First-principles data

MnFeB2 (space group Amm2), ε_biax = +1.5% in the (001) plane | r2SCAN | mean density of states in a window of roughly ±0.2 eV centred on EF 0.340 states/eV per atom | average Fermi velocity 4.349 10⁵ m/s | electron spin polarization in an energy window around EF -16.44 % | maximum spin magnetic moment on a single atom 2.621 μB | E(ε) − E(0) 6.030 meV per atom | average in-plane stress (tensile positive) 7.714 GPa
ZnAl2GeO6 (space group R3), using the ZnAl2SnO6 cell parameters | r2SCAN (remark: without LO-TO splitting) | highest-frequency Γ mode without LO–TO splitting 669 cm^-1
ZrS3 (space group P21/m), +1% uniaxial strain parallel to [100] | GFN1-xTB (tight binding) (remark: doubtful: it relaxed to a cell whose proportions differ from the given one's by over 8%) | volume per atom 19.1 A^3/atom
CoRh2Pt (space group I-4m2) | r2SCAN | lowest optical phonon frequency at Γ (imaginary shown as negative) 144.0 cm^-1